Computed values

NbW3S8 (space group Pmm2), neutral niobium antisite on the tungsten site (site 3 of 3), 24 atoms per supercell / PBE+D3(BJ) (remark: doubtful) / average DOS within approximately ±0.4 eV of the Fermi level 0.346 states/eV per atom
MgLi (space group R-3m) / WC / average DOS within approximately ±0.4 eV of the Fermi level 0.415 states/eV per atom
Sr3LaSi8 (space group R32) / GGA-PBE (remark: doubtful) / average DOS within approximately ±0.4 eV of the Fermi level 0.358 states/eV per atom
PdTeSe (space group P3m1) / GGA-PBE / average DOS within approximately ±0.4 eV of the Fermi level 0.408 states/eV per atom
Pd2Si (space group I4/mmm), palladium-site cadmium, 1-in-16 doping, with +1.5% equibiaxial strain parallel to (001) / MS2 / average DOS within approximately ±0.4 eV of the Fermi level 0.471 states/eV per atom
Hf2S (space group P6_3/mmc), sulfur-site chlorine, site fraction 1/8 / GGA-PBE / average DOS within approximately ±0.4 eV of the Fermi level 0.500 states/eV per atom
TaWS4 (space group Cm) / optB88-vdW / average DOS within approximately ±0.4 eV of the Fermi level 0.397 states/eV per atom
Co2PtNi3Si6 (space group Pm), nickel-site palladium (site 1 of 3), 8.33% Pd substitution / GGA-PBE / average DOS within approximately ±0.4 eV of the Fermi level 0.280 states/eV per atom
Nb3Te4 (space group P6_3/m), neutral tellurium antisite on the niobium site, 28 atoms per supercell / GGA-PBEsol / average DOS within approximately ±0.4 eV of the Fermi level 0.404 states/eV per atom
rocksalt MnO, manganese-site antimony, site fraction 1/16 / GGA-PBE (remark: not the ground state) / average DOS within approximately ±0.4 eV of the Fermi level 0.272 states/eV per atom / spin polarization near EF -1.72 % / net spin magnetic moment per cell 73.41 μB / largest on-site spin moment 4.416 μB
covellite CuS / LDA / average DOS within approximately ±0.4 eV of the Fermi level 0.325 states/eV per atom
Hf3Ta3BC5 (space group Cm) / GGA-PBEsol / average DOS within approximately ±0.4 eV of the Fermi level 0.270 states/eV per atom
TaTe2, two-dimensional (2D) nanosheet / revPBE (remark: doubtful) / average DOS within approximately ±0.4 eV of the Fermi level 0.754 states/eV per atom
TiNbAlC (space group P-3m1) / SCAN / average DOS within approximately ±0.4 eV of the Fermi level 0.323 states/eV per atom
PdAu (space group R-3m), neutral palladium vacancy, 32 atoms per supercell / GGA-PBEsol (remark: doubtful) / average DOS within approximately ±0.4 eV of the Fermi level 0.671 states/eV per atom
CaSnPb2 (space group P4/mmm) / GGA-PBEsol / average DOS within approximately ±0.4 eV of the Fermi level 0.430 states/eV per atom
Ag3Cu2AuIn2 (space group Pmm2) / GGA-PBEsol / average DOS within approximately ±0.4 eV of the Fermi level 0.285 states/eV per atom / energy of mixing ΔE_mix (reference states: Ag3Cu3In2 and Ag3Au3In2, both in space group Pmm2) -11.24 meV per atom
Ca2SnPCl3 (space group P4/mmm) / r²SCAN / average DOS within approximately ±0.4 eV of the Fermi level 0.115 states/eV per atom
BaSrAl4Ga4 (space group C2/m) / PBE+D3(BJ) / average DOS within approximately ±0.4 eV of the Fermi level 0.313 states/eV per atom
ScTaCo2 (space group P4/mmm), neutral hydrogen interstitial defect, 32 atoms per supercell / r²SCAN / average DOS within approximately ±0.4 eV of the Fermi level 0.487 states/eV per atom / spin polarization near EF 70.55 % / net spin magnetic moment per cell 17.02 μB / largest on-site spin moment 1.415 μB
HgGeSb2 (space group R3m) / LDA / average DOS within approximately ±0.4 eV of the Fermi level 0.328 states/eV per atom
Nb2WCN2 (space group P3m1), Se substituting for C, 1 in 4 / GGA-PBE / average DOS within approximately ±0.4 eV of the Fermi level 0.199 states/eV per atom
Ti5Al2C3 (space group R-3m) / r²SCAN / average DOS within approximately ±0.4 eV of the Fermi level 0.305 states/eV per atom
Ta2NbN3 (space group P-62m) / GGA-PBE / average DOS within approximately ±0.4 eV of the Fermi level 0.107 states/eV per atom
Sr2Zr2Ir4Ga (space group C2/m) / GGA-PBEsol / average DOS within approximately ±0.4 eV of the Fermi level 0.597 states/eV per atom
Ba2TiTaO6 (space group P4/mmm) / GGA-PBE (remark: doubtful: the average over energy may be far from the value at the Fermi level itself, and can even change the other way) / average DOS within approximately ±0.4 eV of the Fermi level 0.218 states/eV per atom
Sc3V3Tl2C2 (space group P-4m2) / GGA-PBE / average DOS within approximately ±0.4 eV of the Fermi level 0.638 states/eV per atom / spin polarization near EF 4.50 % / largest on-site spin moment 1.026 μB
fluorite-type Al2Cu, copper-site cobalt, 25% Co substitution / RPBE / average DOS within approximately ±0.4 eV of the Fermi level 0.388 states/eV per atom
MgGaN (space group P4/nmm), neutral H interstitial, 24-atom cell / GGA-PBEsol (remark: doubtful) / average DOS within approximately ±0.4 eV of the Fermi level 0.098 states/eV per atom
CuO (space group P4_2/mmc), oxygen-site chlorine, +1% equibiaxial strain parallel to (001), Cl doping level 25% / GGA-PBE / average DOS within approximately ±0.4 eV of the Fermi level 0.617 states/eV per atom
Ti3O5 (space group Cmcm) / r²SCAN / average DOS within approximately ±0.4 eV of the Fermi level 0.391 states/eV per atom / spin polarization near EF 77.36 % / largest on-site spin moment 0.652 μB
Si4CGe3 (space group Amm2), neutral H interstitial, 32-atom cell / GFN1-xTB (tight binding) (remark: doubtful: the average over energy may be far from the value at the Fermi level itself, and can even change the other way) / average DOS within approximately ±0.4 eV of the Fermi level 0.173 states/eV per atom